Simulation summary

Task: estimate the HSE06 hybrid DFT result for rhombohedral Mg2AlBiO6 in No. 146 (+0.8% (0001) biaxial strain).
Answer: cell length a 5.187 Å, length of lattice vector c 13.68 Å, density 5.949 g/cc, mean NN distance 1.974 Å, shortest center-to-vertex distance in the Mg coordination polyhedron 2.029 Å and first-shell Mg bond distance (max.) 2.170 Å

Task: estimate the r2SCAN meta-GGA result for orthorhombic NiCu3Ru5 in No. 44 (-0.5% (001) biaxial strain).
Answer: cell length a 3.640 Å, b lattice parameter 7.933 Å, length of lattice vector c 7.840 Å, density 11.07 g/cc, mean NN distance 2.570 Å and shortest center-to-vertex distance in the Ru coordination polyhedron 2.566 Å

Task: estimate the GGA-PBEsol result for Ca2CoNi3 in C2/m (+2.4% uniaxial strain along [010]).
Answer: cell length a 8.500 Å, b lattice parameter 5.156 Å, length of lattice vector c 4.921 Å, density 5.881 g/cc, mean NN distance 2.605 Å and shortest center-to-vertex distance in the Co coordination polyhedron 2.460 Å

Q: What does GGA-PBEsol give for tetragonal ScHfCoZn in No. 99 (moments aligned ferromagnetically)?
A: The cell length a is 3.170 Å, the length of lattice vector c is 6.501 Å, the density is 8.842 g/cc and the mean NN distance is 2.718 Å.